DFT results

DFT (r2SCAN) run on FeNi4Pt7 in P-1 finished: states at Fermi level with spin-orbit coupling = 0.87 per eV per atom, cohesive energy with spin-orbit coupling = 5.04 eV/atom